At the level of a mean-field microkinetic model on optB88-vdW//rev-vdW-DF2 (worse than guessing on published processes), thermal atomic layer deposition of Rh on Rh(211) from Rh(CH2CHCH2)3 and N2H4, with Rh(CH2CHCH2)3 dosed first (doses: 10 Pa for 2 s then 100 Pa for 10 s, with 5 s purges) (remark: this model missed its lab check; every site acts as a step edge in the model; the precursor already loosens a ligand as it lands; the model has no sink for the precursor's carbon, so any that stays limits growth; no growth of Rh, with solid C favoured; that may be false, as this functional puts deposition too far uphill; not yet steady) shows a net growth per cycle (GPC) of Rh at 100 °C of 0.096 atoms/nm².